Calculated properties

hydroxylated wurtzite ZnO(0001), with 5.6 bridging OH per nm², F atom (bonded to Zn of the surface) of reacted ClF3 (split into ClF2 (on O and Zn) and F (on Zn)), coverage 0.92 per nm²
functional: r²SCAN ΔSCF on r²SCAN+rVV10 geometries
remark: its lab check passed, but had no case like this; the slab has an unscreened polarization field; the slab's own field lowers the top's lines by roughly 0.2 eV against the substrate's; other products may be lower
core-level F 1s binding energy (from the vacuum level of the adsorbate-free surface, calibrated to one measured line): 686.74 eV

Si(100)-(2×1), with one NH2 and one H on each dimer, and every NH2 on the same side of the row, F atom (bonded to Si of the surface; one of 2 alike) of reacted XeF2 (split into Xe (with no bond to the surface) and 2 × F (on Si)), coverage 0.85 per nm²
functional: HSE06 ΔSCF on r²SCAN+rVV10 geometries
remark: its lab check passed, but had no case like this; other products may be lower
core-level F 1s binding energy (from the vacuum level of the adsorbate-free surface, calibrated to one measured line): 689.81 eV

fluorine-terminated m-HfO2(001) with a bridging F density of 7.6 nm⁻², F atom (bonded to Cl, and to Hf of the surface) of intact adsorbed ClF3, surface coverage 0.95 nm⁻²
functional: PBEsol ΔSCF on r²SCAN+rVV10 geometries
remark: its lab check passed, but had no case like this; one of several forms of this termination; the surface is metastable, as it has a lower form; at best metastable, as a reacted form is lower; less sure, as electrons probably drifted into a level that the hole pulls down
core-level F 1s binding energy (from the vacuum level of the adsorbate-free surface, calibrated to one measured line): 691.59 eV